Calculated properties

Formula  System  Method  Remark  Result
ZB InP  interstitial S (S_i) diffusion, path: the lowest for long-range travel, charge 0  hybrid DFT (HSE06)  the same calculation in r2SCAN missed its lab check  migration volume ΔV_m = ∂E_m/∂P 2.7 Å^3; strain derivative of the migration barrier for biaxial strain in the (001) plane (tensile positive), minimum over orientations -38 meV/%; maximum ∂E_m/∂ε_biax over orientations, (001) plane, tensile strain positive 43 meV/%; minimum strain derivative of the migration barrier over orientations, uniaxial stress along [110] (tensile strain positive) -19 meV/%; highest change in migration barrier per unit tensile strain over all orientations, uniaxial stress along [110] 53 meV/%
Cl loss from adsorbed Al(CH3)2Cl to give Al(CH3)2* and Cl* on the Al/Sc termination of Al3Sc(111) after preadsorption of 7.7 Br atoms nm⁻²  1.16 nm² of surface per periodic cell  harmonic transition-state theory on RPBE//rev-vdW-DF2  the saddle has no imaginary mode on a rigid slab; the saddle is mainly another motion than the bond's breaking; may be too fast, as any rise to the separated fragments isn't counted; the reactant is unbound in this method, so this means little  log10(k_1/s⁻¹), forward step, T = 200 °C -6.9; log10(k_1/s⁻¹), forward step, T = 300 °C -3.8; log10(k_1/s⁻¹), forward step, T = 400 °C -1.7
attack of H3PO4(aq) that breaks the Si–N bond of Si(NH2)3-NH2 (a cluster representing silicon nitride)  etchant 1 mol dm⁻³, 1 additional explicit solvent water, associative mechanism  DLPNO-CCSD(T)/CBS//B3LYP-D4 plus ωB97M-V/SMD solvation  this method missed its lab check  ΔG_RC relative to isolated reactants (T = 25 °C) -21.5 kJ/mol; free energy of TS1 (Si–O formation with H transfer) relative to the isolated reactants at 25 °C -0.5 kJ/mol; free energy of the adduct intermediate relative to the isolated reactants at 25 °C -90.0 kJ/mol; ΔG‡(TS2) with respect to the separated reactants for Si–N bond scission at 25 °C -48.9 kJ/mol; Gibbs energy ΔG of the post-reactive complex relative to the reactants at infinite separation (25 °C) -125.0 kJ/mol
clean β-Mo2N(001)  ordered monolayer of the thiol C8H18S (R-SH → RS* + ½ H2, R = octyl), 3.69 molecules/nm², 2 per cell  rev-vdW-DF2  not checked against measurements; r2SCAN+rVV10's magnetism here may be an artefact  WF of the uncoated surface 4.13 eV
rutile TiO2, clean (110) surface  ordered monolayer of the carboxylic acid C8H8O2 (R-COOH → RCOO* + H*, R = benzyl, H* on a surface anion), 5.23 molecules/nm², 2 per cell  optB88-vdW on rev-vdW-DF2 geometries  this kind of calculation missed its lab check; sensitive to the slab's thickness; such changes were mostly too negative; not every molecule is bonded to the surface; protons moved, so the layer isn't quite the equation's product  work function change upon coating (vacuum level shift, no band bending) -1.86 eV
N on O's site near the interface of amorphous Al2O3 on amorphous InGaZn4O7  0.3 Å into the amorphous Al2O3 from interface 1, at a site bonded to 1 Al + 1 Ga + 2 Zn  hybrid DFT (HSE06)  one site in one model; this method missed its lab check  isotropic 14N hyperfine splitting constant of the atom bearing the most spin density, in the 0 charge state 22.5 MHz
low-cristobalite SiO2(101) carrying 4.9 single (Q³) SiOH groups per 100 Å²  reaction O-TaCl4* + H2 → O-TaHCl3* + HCl (co-reactant's ligand exchange; following O-H* + TaCl5 → O-TaCl4* + HCl; the grafted Ta is bonded to one O and one OH of the surface), calculated in a cell of 1.63 square nanometers  r2SCAN+rVV10  not checked against measurements  reactant E_ad (negative for exothermic adsorption) -0.08 eV; E_rxn (non-interacting reactants to non-interacting products) 1.47 eV; reaction energy from separated reactants to separated products at the most favorable site found 1.29 eV; ΔE_rxn from separated reactants to products still adsorbed on the surface 1.18 eV; energy change on desorption of the product molecule (adsorbed → gas) 0.30 eV
Si-rich hydrogenated amorphous silicon nitride (a-SiN:H, 13 at.% H, Si52N56H16 supercell)  reaction Si-Si + HCl → Si-Cl + H-Si of one molecule with one Si-Si bond, for cleavage of one typical 2.41 Å bond between the Si under attack (bound to 1 H, 2 N, 1 Si) and the departing Si (bound to 3 N, 1 Si, at 107°, 110° and 111° to that bond)  PBE0-D3(BJ) on r2SCAN+rVV10 geometries  barely checked against measurements; the glass is a bond-switching model; other bonds change too; probably about 0.2 eV too low, to judge by coupled cluster on molecules  ΔE‡ (relative to the separated gas molecule and glass) 2.18 eV; transition-state energy above the molecule's lowest state beside the bond 0.78 eV
4H-SiC (P63mc) with V on 2.78% of the Si sites (1.3×10²¹ cm⁻³)  periodic array of neutral dopants, site beside 4 C (quasi-cubic), at the undoped r2SCAN lattice, site symmetry m, no spin-orbit coupling  HSE06 on r2SCAN geometries  not checked against measurements; another form is close in energy, and other methods may prefer it  V-projected weight of the conduction-band edge 33 %; CBM spin splitting (minority − majority) -0.033 eV
surface reaction SiHCl3* → SiCl3* + H* on the (110) face of CsCl-type RuSi with mixed Ru–Si termination and 6.2 preadsorbed CO per nm²  0.97 nm² of surface per periodic cell  RPBE//rev-vdW-DF2  DFT didn't follow the whole path; the reactant is unbound in this method, so this means little  reaction barrier measured from the adsorbed reactant 0.81 eV
step CH3CH(CH3)OH* → CH3CH(CH3)O* + H* on TMM-precovered Ru(0001) (2.9 TMM/nm²)  1.02 nm² cell, tmm: trimethylenemethane  optB88-vdW//rev-vdW-DF2  the same calculation in rev-vdW-DF2 missed its lab check on clean surfaces' barriers  reaction barrier measured from the adsorbed reactant 1.06 eV; E_TS − E(gas-phase reactant) 0.61 eV
bare AlN(10-10)  Si atom (bonded to 2 H and 2 I, and to N of the surface) of intact adsorbed SiH2I2, coverage 1.08 per nm²  r2SCAN ΔSCF on r2SCAN+rVV10 geometries  not checked against measurements; at best metastable, as a reacted form is lower  Si 2p3/2 binding energy shift with respect to Si bound to 2 H and 2 I atoms in gaseous SiH2I2 -1.19 eV; initial-state component of the Si 2p3/2 chemical shift with respect to silicon bonded to 2 hydrogen and 2 iodine atoms in gaseous SiH2I2 0.16 eV; final-state component of the Si 2p3/2 CLS vs Si bonded to 2 H and 2 I in SiH2I2(g) -1.35 eV